Bi2 Mg1 Zn1 Zr2 (space group Imma) by r2SCAN meta-GGA → mean bond length at the Zn site for 9-fold coordination 3.046 Å
Ba1 Li1 S1 Sc1 Se2 (space group Cmcm) by HISS → calculated min. direct gap 2.793 eV
Bi4 Mg1 O8 (space group P-1), (001) plane strained biaxially by +1% by HISS → calculated min. direct gap 2.761 eV, E_strain 1.694 meV per atom, mean in-plane stress (negative in compression) 1.750 GPa
Mg6 O8 Zr1 (space group Fm-3m) by r2SCAN meta-GGA → lowest Γ-point phonon frequency excluding acoustic modes (imaginary reported as negative) 159.9 cm^-1, average ε_∞ 3.194, n_∞ (orientational average) 1.787, optical birefringence (extraordinary minus ordinary) 0.000
arsenic trifluoride (AsF3) (space group Cmcm) by HSE06+D3 → density 3.804 g/cm3, ⟨d_NN⟩ 1.887 Å, cell length a 3.202 Å, b-axis lattice constant 8.946 Å, cell parameter along the c axis 8.041 Å, average As-site bond length (9 nearest neighbors) 2.521 Å
Ga2 N4 Sn1 Zn1 (space group I-4) by r2SCAN meta-GGA → directional harmonic mean hole mass ⟨1/m_h*⟩⁻¹ 0.366 m₀
zirconium dioxide (ZrO2) (space group C2/m) by DFT (PBEsol) → static relative permittivity 15.4 [expt.: ZrO2 (phase not stated): static permittivity 25]
CaAlF6 (space group Fm-3m), +1.5% uniaxial strain along [111] by HSE06 hybrid DFT (remark: without LO-TO splitting) → maximum zone-center phonon frequency (no LO-TO splitting) 587 cm^-1